Computed values

Co4Sn5 (P-1) by DFT (r2SCAN) (remark: the magnetic order is undecided) -> net magnetic moment 0.79 μB/atom
Rh3F4 (P1) by DFT (r2SCAN) -> volume 12.1 Å³/atom
ScCu2O4 (C2/c) by DFT (HSE06) -> band gap of the HSE06 run from which G0W0 starts 1.98 eV
Sn3Bi2Se3 (Pm-3m), (100) surface plane by r²SCAN+rVV10 -> surface energy 0.32 J/m2
NiBi2SrSe5 (P-1) by DFT (r2SCAN) -> volume 29.4 Å³/atom
ZnSnSiO5 (Cmme) by r²SCAN+rVV10 -> net magnetic moment 0.00 μB/atom
SrW2O7 (P-1) by DFT (r2SCAN) -> volume 14.1 Å³/atom
Li3WO4(OH) (P-1), compare: mixture by DFT (LDA) -> volume in LDA 8.55 Å³ per atom, formation energy in LDA -2.308 eV per atom
GaTi2Si (Pmc21) by DFT (r2SCAN) -> density 5.17 g/cm³, energy above competing phases 48 meV/atom, cohesive energy 4.86 eV/atom, states at Fermi level 0.59 per eV per atom
Tl5Si2 (P2/m), non-spin-polarized by DFT (r2SCAN) -> density 9.30 g/cm³, cohesive energy 2.72 eV/atom, states at Fermi level 0.379 per eV per atom
HfAl2S5 (I41/amd) by r²SCAN+rVV10 -> formation energy -1.44 eV/atom
MnFr4Cl6 (R-3c) by r²SCAN+U -> bulk modulus 14 GPa
Ni3Fe3Sb4 (P4/mmm) by r²SCAN+rVV10 -> density 8.25 g/cm³, energy above competing phases 299 meV/atom, cohesive energy 3.94 eV/atom, states at Fermi level 0.46 per eV per atom
Ti3Sc2Sb2S12 (C2/m) by HSE06+D3 -> calculated least direct gap 0.77 eV, density 3.50 g/cm³, energy above competing phases 65 meV/atom
HfAl2Te5 (Pnma) by r²SCAN+rVV10 -> density 5.57 g/cm³, energy above competing phases 31 meV/atom, cohesive energy 4.00 eV/atom, states at Fermi level 0.18 per eV per atom
CrCaSb (P4/nmm) by hybrid DFT (HSE06) -> calculated least direct gap 0.57 eV
AlK2SiB6 (R3m) by DFT (r2SCAN) -> shear modulus 56.4 GPa, Young's modulus 131 GPa
HfMnO3 (P63cm), (11-20) surface plane by r²SCAN+U -> ionization energy 4.83 eV
CdTe (R-3), (4-3-11) surface plane by r²SCAN+rVV10 -> surface energy 0.29 J/m2
GeRu2O6 (P-421m) by DFT (r2SCAN) -> largest atomic moment 0.91 μB, magnetisation 0.00 T
UZnCaO5 (P-1) by DFT (r2SCAN) -> calculated band gap 1.92 eV
Nb3TiPS5 (P21), double counting: fixed, bands: pbesol, kelvin: 600 by PBEsol+DMFT at 600 K with a fixed double counting, paramagnetic -> paramagnet's gap by DMFT 0.0 eV, mass enhancement by DMFT 1.29, electronic heat capacity coefficient γ by DMFT, per formula unit 6.9 mJ/(mol K²), paramagnet's largest lasting local moment along one axis by DMFT 0.32 μB, largest instantaneous local moment along one axis by DMFT 1.68 μB
Cs3SiSe3 (C2/m) by DFT (r2SCAN) -> volume 38.7 Å³/atom
BiIrZr (F-43m) by the relaxation of a second structure type (r²SCAN) -> calculated change of the functional's gap to the ZrBeSi-type form -0.55 eV, change of volume to the ZrBeSi-type form -10.8 %
chalcopyrite ZnGeSb2 (I-42d) by DFT (r2SCAN) -> bulk modulus 53 GPa
AlRhSr (Cmcm) by DFT (r2SCAN) -> formation energy -0.60 eV/atom
Cu5Si3 (Cmcm) by DFT (r2SCAN) -> formation energy 0.09 eV/atom
Zn3Hf (R-3m) by DFT (r2SCAN) -> volume 16.0 Å³/atom
Hf3Ni2Si2O4 (I4/mmm) by DFT (r2SCAN) -> density 9.53 g/cm³, energy above competing phases 260 meV/atom, cohesive energy 6.63 eV/atom, states at Fermi level 0.37 per eV per atom
VNb4Se8 (P63/mmc) by r²SCAN+rVV10 -> density 6.60 g/cm³, cohesive energy 5.23 eV/atom, states at Fermi level 0.388 per eV per atom
KAlSiSe4 (I222) by r²SCAN+rVV10 -> bulk modulus 20 GPa
AgAsS (Pnma), (010) surface plane by r²SCAN+rVV10 -> surface energy 0.53 J/m2